Computed values

[HSE06 hybrid DFT] magnesium diboride, (101̄1) slab, thickness of about 11 Å, with substitution of the outermost Mg by Al: work function = 4.34 eV
[DFT (PBEsol)] tetragonal zirconium titanium tantalum nitride ZrTi₂TaN (space group P4/mmm): V/N = 15.2 Å³/atom
[DFT (PBEsol)] orthorhombic potassium lithium antimonide KLi₂Sb (space group Pmmn): V/N = 26.8 Å³/atom
[r2SCAN meta-GGA] MoSi2-type PdTi₂ (space group I4/mmm), Bi_Pd, site fraction 1/9: lattice parameter along the a axis = 3.140 Å, cell parameter along the c axis = 9.962 Å, average of the 8 shortest interatomic distances from the doping site = 2.823 Å, relative change in volume per atom = 2.757 %
[r2SCAN+rVV10] 2H-molybdenum ditelluride, Sc_Mo, site fraction 1/8: lattice parameter along the a axis = 3.594 Å, cell parameter along the c axis = 14.11 Å, average of the 6 shortest interatomic distances from the doping site = 2.836 Å, relative change in volume per atom = 2.477 %
[HSE06@PBE] monoclinic lead sulfite (space group P2₁/m), (010) facet, 8.0 Å thick: ionisation energy = 6.77 eV
[SevenNet-0 (machine-learned potential)] monoclinic Ba₂Bi₂O₂Te₃ (space group C2/m): V/N = 31.4 Å³/atom
[mBEEF] trigonal hafnium zirconium tantalum nitride HfZr₂TaN₄ (space group P3m1), neutral v_Zr (site 1 of 2), 32 atoms per supercell: average DOS within approximately ±0.4 eV of the Fermi level = 0.221 states/eV per atom
[DFT (PBEsol)] monoclinic Ce-Ru-Sn compound CeRuSn (space group C2/m), (010) facet, 7.1 Å thick: γ_surf = 1.32 J/m2
[HSE06 hybrid DFT] A15 IrNb₃, Pb_Nb, site fraction 1/24: average DOS within approximately ±0.4 eV of the Fermi level = 0.466 states/eV per atom
[PET-OMat-S (machine-learned potential)] monoclinic Ti-Pt-Co compound TiPtCo₂ (space group P2₁/m): V/N = 13.1 Å³/atom
[DFT (PBEsol)] GdO2 (space group C2/m), (010) surface, 5.8 Å film: largest local magnetic moment (spin contribution) = 6.851 Bohr magnetons
[WC] D022 TaAl3 (space group I4/mmm), Pt substituting for Al (site 2 of 2), 1 in 27: average DOS within approximately ±0.4 eV of the Fermi level = 0.279 states/eV per atom
[r2SCAN+rVV10] hexagonal Co-Fe compound CoFe (space group P6̄m2), Al_Fe, site fraction 1/18: average DOS within approximately ±0.4 eV of the Fermi level = 0.994 states/eV per atom, spin polarization near EF = -71.40 %, largest local magnetic moment (spin contribution) = 2.834 Bohr magnetons
[DFT (PBEsol)] tetragonal Pd-Ag-Zn compound Pd₄AgZn₅ (space group P4/mmm), Mg_Ag, site fraction 1/4: average DOS within approximately ±0.4 eV of the Fermi level = 0.275 states/eV per atom
[HSE06 hybrid DFT] Y2CoZn (space group Fm-3m), (110) surface, 7.2 Å film: average DOS within approximately ±0.2 eV of the Fermi level = 0.696 states/eV per atom
[r2SCAN+D3(BJ)-ATM] tetragonal magnesium rhodium gallium boride Mg₂Rh₅GaB₂ (space group P4/mbm), Zn_Ga, site fraction 1/4: substitutional energy = 0.76 eV
[DFT-LDA] trigonal Pb₆SSe₂Te₃ (space group P3m1), P_Se (site 2 of 2), site fraction 1/8 (remark: doubtful: it includes the strain energy of another functional's geometry): substitutional energy = 1.32 eV
[r2SCAN meta-GGA] tetragonal Ca-Cu-In-Ga compound Ca₂Cu₃InGa₄ (space group P4̄m2), Ge_In, site fraction 1/4: substitutional energy = -0.08 eV
[r2SCAN+SOC] orthorhombic In₃LiNa₂Nb₃Rh₃ (space group Imm2) (remark: doubtful): hole effective mass (harmonic mean over directions) = 0.360 mₑ
[HSE06 hybrid DFT] monoclinic Sr-Ir-Ga compound Sr₃Ir₂Ga₄ (space group C2/m), (010) facet, 4.5 Å thick: work function = 2.81 eV
[r2SCAN meta-GGA] tetragonal titanium silicide Ti₃Si₂ (space group P4/mbm), neutral v_Ti (6-fold site), 30 atoms per supercell: average DOS within approximately ±0.4 eV of the Fermi level = 0.761 states/eV per atom
[DFT (PBEsol)] ordered TaW₄.₅Mo₀.₅, (101̄0) slab, thickness ≈ 8 Å, indexed as {211} in the underlying cubic cell, Re substituted for the outermost W: work function = 4.50 eV
[r2SCAN+D3(BJ)-ATM] MgCd3S2Se2 (space group R3m): calculated electronic band gap = 1.37 eV